{"compound": "AuAl2", "space_group": "Fm-3m", "system": "Bi on Al's site", "method": "optB86b-vdW on r²SCAN geometries", "remark": "not checked against measurements", "dissolution energy of Bi with elemental bulk Bi and Al as reference states [eV]": 1.95}
{"compound": "Rh dissolved interstitially in a-SiCN:H with 21% H", "system": "charge state +1, E_F at midgap, averaged over the lowest-energy site of each cell", "method": "DD-PBE0 on r²SCAN geometries", "remark": "not checked against measurements; the glass is a bond-switching model; the guest binds to a flaw of the glass in some cells; the glass settled further in some cells", "solution energy relative to a free Rh atom [eV]": -4.36}
{"compound": "Pd2Si", "space_group": "P-62m", "system": "Cr on Si's site, the lowest of the inequivalent sites, rich limits set by the pure elements or spontaneous vacancies, ignoring other compounds", "method": "DFT-r2SCAN", "remark": "not checked against measurements", "solution energy of Cr under Pd-rich conditions, relative to bulk Cr [eV]": -0.03, "solution energy of Cr under Si-rich conditions, relative to bulk Cr [eV]": 2.05}
{"compound": "NbC", "space_group": "Fm-3m", "system": "Ti on Nb's site, rich limits set by the pure elements or spontaneous vacancies, ignoring other compounds", "method": "optB86b-vdW on r²SCAN geometries", "remark": "not checked against measurements", "solution energy of Ti under Nb-rich conditions, relative to bulk Ti [eV]": -2.03, "solution energy of Ti under C-rich conditions, relative to bulk Ti [eV]": -2.16}
{"compound": "molybdenum monocarbide", "space_group": "P-6m2", "system": "point defect Cr_Mo", "method": "optB86b-vdW on r²SCAN geometries", "remark": "not checked against measurements", "dissolution energy of Cr with elemental bulk Cr and Mo as reference states [eV]": 0.66}
{"compound": "non-crystalline SnO2", "system": "one N2 molecule, at the minimum-energy site of one simulation cell, centre 2.13 Å from the closest atom of the guest-free glass, closest contact N···Sn = 2.26 Å", "method": "PBE0-D3(BJ) on r²SCAN+rVV10 geometries", "remark": "not checked against measurements; a learned potential made the glass; for the intact gas, which may also react with the glass", "dissolution energy (referenced to the free gas, negative if favorable) [eV]": 2.05}
{"compound": "molybdenum mononitride", "space_group": "Pnma", "system": "point defect Zn_Mo", "method": "optB86b-vdW on r²SCAN geometries", "remark": "not checked against measurements; the perfect host can distort, which makes this less sure", "dissolution energy of Zn with elemental bulk Zn and Mo as reference states [eV]": 1.54}
{"compound": "dititanium nitride", "space_group": "P42/mnm", "system": "point defect Rh_i", "method": "PBEsol on r²SCAN geometries", "remark": "not checked against measurements", "dissolution energy of Rh, referenced to bulk Rh [eV]": 3.66}
{"compound": "ZrB2", "space_group": "P6/mmm", "system": "Na on Zr's site", "method": "RPBE on r²SCAN geometries", "remark": "not checked against measurements; may not be converged with the cell's size", "dissolution energy of Na with elemental bulk Na and Zr as reference states [eV]": 4.32}
{"compound": "nickel disilicide", "space_group": "Fm-3m", "system": "point defect Fe_Ni, chemical potentials bounded by the elemental phases or spontaneous vacancy formation, competing compounds not considered", "method": "PBEsol on r²SCAN geometries", "remark": "not checked against measurements", "solution energy of Fe under Ni-rich conditions, relative to bulk Fe [eV]": -0.83, "solution energy of Fe under Si-rich conditions, relative to bulk Fe [eV]": -2.18}
{"compound": "rhodium silicide", "space_group": "Pnma", "system": "point defect Ir_i", "method": "RPBE on r²SCAN geometries", "remark": "not checked against measurements; it pushes an atom of Rh off its site", "dissolution energy of Ir, referenced to bulk Ir [eV]": 2.67}
{"compound": "Ti atom dissolved interstitially in amorphous Al3O3N", "system": "charge state +1, E_F at midgap, averaged over the lowest-energy site of each cell", "method": "PBEsol on r²SCAN geometries", "remark": "not checked against measurements; a learned potential made the glass; charge or spin leaves the guest in some cells", "dissolution energy relative to bulk Ti [eV]": 0.91, "solution energy relative to a free Ti atom [eV]": -4.92}
{"compound": "N5Ta4", "space_group": "I4/m", "system": "point defect Pt_i", "method": "optB86b-vdW on r²SCAN geometries", "remark": "not checked against measurements", "dissolution energy of Pt, referenced to bulk Pt [eV]": 4.41}
{"compound": "iridium dioxide", "space_group": "P42/mnm", "system": "point defect Os_Ir", "method": "DFT-r2SCAN", "remark": "not checked against measurements", "dissolution energy of Os with elemental bulk Os and Ir as reference states [eV]": -0.54}
{"compound": "tungsten semicarbide", "space_group": "P-31m", "system": "point defect Ir_C, most stable of the symmetry-inequivalent sites, chemical-potential limits from the pure elements or the onset of spontaneous vacancies, other compounds neglected", "method": "optB86b-vdW on r²SCAN geometries", "remark": "not checked against measurements", "solution energy of Ir under W-rich conditions, relative to bulk Ir [eV]": 4.35, "solution energy of Ir under C-rich conditions, relative to bulk Ir [eV]": 4.51}
{"compound": "cobalt", "space_group": "P63/mmc", "system": "bound vacancy–carbon pair, ferromagnetic host, carbon adjacent to 5 cobalt atoms, counting the energy to form the vacancy, supplied by CH4 giving off H2", "method": "r²SCAN on rescaled RPBE geometries", "remark": "not checked against measurements; this functional tends to overestimate metals' moments", "energy of solution ΔE_sol (ZPE not included) [eV]": 4.01, "dissolution energy with RPBE zero-point correction [eV]": 3.44}